Computed values

DFT (PBEsol) predicts that the LiAg<sub>2</sub>Ge (110) surface (Fm-3m, #225) (thickness t = 9.1 Å) has a DOS near E<sub>F</sub> (about ±0.2 eV) of 0.332 states/eV per atom. DFT (PBE) gives the Fe (111) surface (Fm-3m, #225) (thickness t = 11.8 Å) (remark: doubtful) a DOS near E<sub>F</sub> (about ±0.2 eV) of 1.936 states/eV per atom. WC gives the AuCuSn<sub>8</sub> (100) surface (C222, #21) (thickness t = 6.4 Å) (remark: doubtful) a DOS near E<sub>F</sub> (about ±0.2 eV) of 0.388 states/eV per atom. DFT (PBE) predicts that the RhWO<sub>2</sub>S<sub>2</sub> (010) surface (Cmmm, #65) (thickness t = 8.0 Å) has a DOS near E<sub>F</sub> (about ±0.2 eV) of 0.633 states/eV per atom. DFT (PBEsol) predicts that Ga<sub>2</sub>PSb (P3m1, #156) has a DOS near E<sub>F</sub> (about ±0.2 eV) of 0.056 states/eV per atom. r2SCAN meta-GGA predicts that the Sc<sub>2</sub>Ni<sub>2</sub>Sn (100) surface (P4/mbm, #127) (thickness t = 3.6 Å) has a DOS near E<sub>F</sub> (about ±0.2 eV) of 0.694 states/eV per atom. DFT-LDA predicts that the (110) surface of HfTiN2 (P4/mmm) (6.6 Å film) (remark: doubtful: the k-mesh, or the interpolation on it, may be too coarse) has a DOS near E<sub>F</sub> (about ±0.2 eV) of 0.435 states/eV per atom. DFT (PBE) predicts that the MoNi (101) surface (P4/mmm, #123) (thickness t = 8.6 Å) has a DOS near E<sub>F</sub> (about ±0.2 eV) of 0.998 states/eV per atom. rev-vdW-DF2 predicts that AgCu2Sn (P-6m2) has a DOS near E<sub>F</sub> (about ±0.2 eV) of 0.411 states/eV per atom and a ⟨v<sub>F</sub>⟩ of 9.501 10⁵ m/s. DFT-LDA gives the (001) surface of B20 NiSi (P213) (8.9 Å film) a DOS near E<sub>F</sub> (about ±0.2 eV) of 0.295 states/eV per atom. DFT (PBEsol) gives the (100) surface of Sn3Ge2 (P4/mbm) (12.0 Å film) a DOS near E<sub>F</sub> (about ±0.2 eV) of 0.453 states/eV per atom. DFT (PBE) gives the (100) surface of CaMnSi (P4/nmm) (3.9 Å film) a DOS near E<sub>F</sub> (about ±0.2 eV) of 0.865 states/eV per atom, a degree of spin polarisation around E<sub>F</sub> of -13.92 % and a maximum local spin moment of 3.490 Bohr magnetons. DFT-LDA gives the RuNi (110) surface (P4/mmm, #123) (thickness t = 7.3 Å) a DOS near E<sub>F</sub> (about ±0.2 eV) of 1.718 states/eV per atom. r2SCAN meta-GGA predicts that the orthorhombic PtSi (010) surface (Pnma, #62) (thickness t = 5.4 Å) has a DOS near E<sub>F</sub> (about ±0.2 eV) of 0.357 states/eV per atom. WC gives a slab cut parallel to the (010) plane of PdNiGeSi (thickness: approx. 12 Å, indexing: ordered cell) a DOS near E<sub>F</sub> (about ±0.2 eV) of 0.538 states/eV per atom. DFT (PBEsol) gives the (010) surface of FeNi3B4 (Amm2) (5.7 Å film) a DOS near E<sub>F</sub> (about ±0.2 eV) of 0.500 states/eV per atom, a degree of spin polarisation around E<sub>F</sub> of -2.46 % and a maximum local spin moment of 1.427 Bohr magnetons.